First-principles data

compound & symmetry & functional & remark & alloy formation enthalpy from the Cm parent compounds Mo3S4SeTe and Re3S4SeTe [meV per atom] \\
\hline
ReMo2S4SeTe & Cm & DFT-LDA & doubtful: it includes the strain energy of another functional's geometry & 22.33 \\